Simulation summary

formula  space group  functional  mean C–neighbor distance (6 nearest neighbors) [Å]
Hf$_3$CN$_2$  No. 71  GGA-PBEsol  2.255